## 2H-tungsten diselenide, germanium at the tungsten position
HSE06 results
closest germanium–selenium distance, charge state -2: 2.51 Å
distance of the Ge atom from the lattice site, charge -2: 0.09 Å

## wurtzite cadmium selenide, germanium at the selenium position
DD-RSH-CAM results
closest germanium–selenium distance, charge state +4: 2.53 Å
distance of the Ge atom from the lattice site, charge +4: 2.23 Å
closest germanium–selenium distance, charge state +2: 2.51 Å
distance of the Ge atom from the lattice site, charge +2: 1.98 Å
closest germanium–cadmium distance, charge state 0: 2.61 Å
distance of the Ge atom from the lattice site, charge 0: 0.07 Å